{"formula": "SrMo3O6(PO4)2", "sg": "P21/m, no. 11", "xc": "r2SCAN+U", "field gradient Vzz (Sr) [×10²¹ V/m²]": 3.69, "field gradient's asymmetry (Sr)": 0.41, "quadrupole coupling size (Sr) [MHz]": 27.2, "highest NQR line (Sr) [MHz]": 4.48}